* dehydrated surface of amorphous SiO$_{2}$ bearing strained, exposed Si centers and 1.4 free OH groups per square nanometer, MoCl5 adsorbed on a full inhibitor layer of aniline (bound by aniline → C6H6N* + H*; 1.4 per nm²), less one molecule per cell,, in-plane cell area 1.45 nm²: r2SCAN+rVV10 (remark: not checked against measurements; one patch of a glass that a learned potential made; the slab has a lower form) adsorption energy for molecular (undissociated) adsorption, negative if favorable -1.02 eV
* clean (0001) facet of Ru, (cyclopentadienyl)tris(dimethylamido)hafnium adsorbed on a full inhibitor layer of butanethiol (bound by BuSH → C4H9S* + ½ H2; 5.7 per nm²), less one molecule per cell,, in-plane cell area 1.57 nm²: rev-vdW-DF2//r2SCAN+rVV10 (remark: not checked against measurements) adsorption energy for molecular (undissociated) adsorption, negative if favorable -0.60 eV
* TiN (100), bare, TiCl4 adsorbed on a full inhibitor layer of bis(dimethylamino)dimethylsilane (bound by SiMe2(NMe2)2 → SiC4H12N* + C2H6N*; 1.1 per nm²), less one molecule per cell,, in-plane cell area 1.78 nm²: optB88-vdW//r2SCAN+rVV10 (remark: not checked against measurements; its electronic state is in doubt) adsorption energy for molecular (undissociated) adsorption, negative if favorable -4.17 eV
* a-Si$_{3}$N$_{4}$ with 4.3 NH$_{2}$/nm² and 4.3 NH/nm², bis(cyclopentadienyl)dimethylhafnium adsorbed on a full inhibitor layer of acetylacetone (enol) (bound by Hacac + NH2* → C5H7O2* + NH3; 3.4 per nm²), less one molecule per cell,, in-plane cell area 1.16 nm²: optB88-vdW//r2SCAN+rVV10 (remark: not checked against measurements; one patch of a glass that a learned potential made; the slab has a lower form) adsorption energy for molecular (undissociated) adsorption, negative if favorable -1.03 eV